RPBE run on Ge7Si (space group P3m1), neutral Ge vacancy (site 1 of 7), 32-atom cell, Si-rich finished: E_form = 2.27 eV
PBE run on YNi5 (space group P6/mmm), neutral Y-on-Ni antisite (6-fold site), 36-atom cell, Ni-rich finished: E_form = 3.33 eV